DFT results

1. Ag2BaPt (R3m): DFT-r2SCAN D(E_F) with spin-orbit interaction 0.40 per eV per atom